- the gas-phase ligand exchange HfI4 + TiCl4 → HfClI3 + TiCl3I: ωB97M-V//ωB97X-D3(BJ) transmission coefficient κ (Eckart tunneling, highest TS, 100 °C) 1, transmission coefficient κ (Eckart tunneling, highest TS, 200 °C) 1, transmission coefficient κ (Eckart tunneling, highest TS, 300 °C) 1, transmission coefficient κ (Eckart tunneling, highest TS, 400 °C) 1
- gas-phase ligand exchange Cu(hfac)(cod) + BH3 → CuH(cod) + BH2OC(CF3)(CHC(CF3)(O)), cod: 1,5-cyclooctadiene, hfac: hexafluoroacetylacetonate: ωB97M-V//ωB97X-D3(BJ) transmission coefficient κ (Eckart tunneling, highest TS, 100 °C) 1, transmission coefficient κ (Eckart tunneling, highest TS, 200 °C) 1, transmission coefficient κ (Eckart tunneling, highest TS, 300 °C) 1, transmission coefficient κ (Eckart tunneling, highest TS, 400 °C) 1